DFT results

At the PBEsol level, GaSc2YN4 (Cm, no. 8) (at 8 GPa) shows a longest distance from Sc to its first shell of neighbours of 2.335 Å and a change in volume of -4.040 %.